Simulation summary

compound & space group & functional & minimum optical phonon frequency ω$_{min}$ at the Γ point (imaginary modes negative) [cm-1] \\
\hline
Ga$_3$Ta$_2$ & P4/m, no. 83 & PET-OMat-S (machine-learned potential) & 91.07 \\
Al$_3$CuAg & P3m1, no. 156 & MACE-MPA-0 (machine-learned potential) & 77.07 \\
Si$_9$C & R3m, no. 160 & PET-MAD-S 1.6 (machine-learned potential) & 89.08 \\
Al$_4$GaN$_5$ & C2/m, no. 12 & GGA-PBE & 177.6 \\
Cd2Hg2SeTe3 & P3m1 & GGA-PBEsol & 19.18 \\
PtCu2Al2 & C2/m & PET-OMat-S (machine-learned potential) & 96.98 \\
CoRuTaTi & P4mm, no. 99 & PET-OMat-S (machine-learned potential) & 125.5 \\
NbTa$_2$Si$_6$ & C222, no. 21 & SevenNet-0 (machine-learned potential) & 84.57 \\
Nb5V2 & C2/m & PET-OMat-S (machine-learned potential) & 121.4 \\
SnGe$_4$Si & P3m1, no. 156 & PET-MAD-S 1.6 (machine-learned potential) & 46.71 \\
AgCuAl2 & R3m & MACE-MPA-0 (machine-learned potential) & 71.70 \\
GeBiSbTe4 & R3m & DFT-LDA & 42.03 \\
ZrHfN$_2$ & P4/mmm, no. 123 & GGA-PBE & 171.4 \\
Na2Bi2S3Te & Cm & PET-MAD-S 1.6 (machine-learned potential) & 42.41 \\
MoB2 & P63/mmc & PET-OMAD-S (machine-learned potential) & 179.8 \\
ZnRu$_2$Si & P4/mmm, no. 123 & GGA-PBEsol & 128.1 \\
Hf$_5$C$_2$N$_3$ & R$\bar{3}$m, no. 166 & GGA-PBE & 71.83 \\
NiRuGe$_2$ & Pmc2$_1$, no. 26 & MACE-MPA-0 (machine-learned potential) & 96.52 \\
Ge5SSeTe3 & Cm & SevenNet-l3i5 (machine-learned potential) & 37.01 \\
Zn5S2Se2Te & I-4m2 & Stillinger-Weber (force field) & 54.19 \\
TiHfN & Cmmm, no. 65 & MACE-MPA-0 (machine-learned potential) & 63.15 \\
TiMoC & P3m1 & GGA-PBE & 170.9 \\
Al$_2$V$_3$TiC$_2$ & P3m1, no. 156 & GGA-PBEsol & 107.4 \\
Ti$_2$PBr & P$\bar{6}$m2, no. 187 & SevenNet-l3i5 (machine-learned potential) & 170.9 \\